{"formula": "Mn6PtNiN2", "sg": "P4/mmm", "xc": "r²SCAN", "enthalpy of formation [eV per atom]": 0.11}